According to PBEsol, Al2 N1 P1 (Cm, no. 8) has a low-frequency dielectric constant of 12.3.
At the PBEsol level, Ag2 I4 Mg1 (I4̄2m, no. 121) shows a low-frequency dielectric constant of 6.1.
At the PBEsol level, Cl6 Fr2 Ni1 (Fm3̄m, no. 225) (remark: doubtful) shows a low-frequency dielectric constant of 6.0.
At the PBEsol level, As2 Mg1 (Pna2₁, no. 33) shows a low-frequency dielectric constant of 11.2.